According to EAM (force field), Ni4Ta3 in I4/mmm (under biaxial strain of +0.8% in the (110) plane) (remark: doubtful: it relaxed to a cell whose proportions differ from the given one's by over 8%) has an energy relative to the unstrained structure of 1.445 meV per atom and a mean in-plane normal stress in the tension-positive convention of 2.100 GPa.

At the DFT-HSE06 level, Cr2B in I4/mcm (+2% biaxial strain in the (001) plane, other dimensions held) shows a density of electronic states g(E) within roughly 0.2 eV on either side of the Fermi level of 0.379 states/eV per atom, an energy relative to the unstrained structure of 16.76 meV per atom and a mean in-plane normal stress in the tension-positive convention of 14.06 GPa.

According to WC, orthorhombic Sr2Ge in Pnma (lattice fixed to that of Sr2Si) has a hole effective mass (harmonic mean over directions) of 0.191 m_0.

At the DFT-PBEsol level, Mo5NbTi2 in P4/mmm shows a cell volume per atom of 15.5 Å3/atom.

At the DFT-HSE06 level, Ca5Bi2O2 in P4/mmm (+3.6% biaxial strain in the (001) plane) shows an onset energy of strong light absorption (abs. coeff. 10/μm) of 2.218 eV, a reflectance at 589 nm of 28.20 %, an index of refraction at 589 nm of 3.218, a k at 589 nm of 0.368, an index of refraction at 193 nm of 0.997 and a k at 193 nm of 1.642.

At the MACE-MPA-0 (machine-learned potential) level, Ce2FeGe4 in Amm2 (-1% uniaxial strain along [100]) shows an energy relative to the unstrained structure of 0.710 meV per atom and a uniaxial stress (+ tensile, − compressive) of -1.099 GPa.

According to DFT (LDA), Ga2Ba2O5 in Imma (remark: doubtful) has a hole effective mass (harmonic mean over directions) of 1.871 m_0.

According to MACE-MPA-0 (machine-learned potential), Mn2BaPAs in I4mm has a B0 of 80 GPa.

According to DFT-r2SCAN, BiGd2O2 in I4/mmm (under biaxial strain of +2% in the (001) plane) has a density of electronic states g(E) within roughly 0.2 eV on either side of the Fermi level of 0.133 states/eV per atom, a spin polarisation in the vicinity of the Fermi level of -2.94 %, a maximum site-projected spin moment of 6.920 Bohr magnetons, an energy relative to the unstrained structure of 8.970 meV per atom and a mean in-plane normal stress in the tension-positive convention of 3.332 GPa.

At the LAK level, Ni5FeAs in P4/mmm (pressurized to 7.5 GPa) shows a magnetization M of 0.80 Bohr magnetons per atom.

According to DFT-HSE06, AlCo4Mn2Ge in R-3m (remark: doubtful) has an E_form of -0.27 eV per atom.

At the DFT (LDA) level, Co3Ge in Fm-3m shows a density of electronic states g(E) within roughly 0.2 eV on either side of the Fermi level of 1.711 states/eV per atom, a Fermi-surface average of vF of 1.730 10⁵ m/s, a spin polarisation in the vicinity of the Fermi level of -73.02 % and a maximum site-projected spin moment of 1.381 Bohr magnetons.

At the DFT-PBEsol level, MgAgCl3 in R-3 shows a cell volume per atom of 21.5 Å3/atom.

At the DFT (LDA) level, Ni2IrSi6 in I4/mmm (remark: doubtful: it includes the strain energy of another functional's geometry) shows an E_form of -0.50 eV per atom.

According to HSE06+D3(BJ), C6H4ClNO2 in P1 (pressurized to 6 GPa) has a calculated minimum vertical band gap of 4.142 eV.

According to BEEF-vdW, Sc4GaC2Pb in P-6m2 has a cell volume per atom of 18.3 Å3/atom.